crystal & case & functional & ¹⁷O A$_{iso}$ [MHz] & ¹⁷O anisotropic hfi parameter (A∥ − a)/2 [MHz] & C$_Q$(¹⁷O) [MHz] & site spin magnetisation (Voronoi-cell integration) [electrons] \\
\hline
baddeleyite-type hafnium(IV) oxide & sulfur-for-oxygen substitution paired with a niobium-for-hafnium substitution, charge 0, spin 1/2, on the O site with 3 Hf at a mean 2.08 Å, about C1 symmetry, nucleus: O with 1 Nb at 2.11 Å and 3 Hf at 2.15 to 2.24 Å, 2.11 Å from the atom with the most spin, the lower in isotropic coupling's size of 2 such & DD-PBE0 on HSE06 geometries & -0.49 & -3.00 & 1.00 & 0.022 \\